Simulation summary

| compound | symmetry | system | theory | remark | highest optical phonon frequency at Γ [cm-1] |
|---|---|---|---|---|---|
| ordered Al₀.₅Ga₀.₅Sb | P-4m2 | - | DFT-PBE | without LO-TO splitting | 316 |
| ordered In₀.₅Sc₀.₅N | P3m1 | uniaxial strain ∥ [1-100]: -1% | DFT-PBEsol | without LO-TO splitting | 564 |
| N7 Nb4 Ta3 | C2/m | - | PET-OMAD-S (machine-learned potential) | without LO-TO splitting | 623 |
| ordered Ga₀.₂₅Al₀.₇₅N | P-43m | +2% biaxial (001) strain at constant perpendicular cell length | DFT-PBE | without LO-TO splitting | 663 |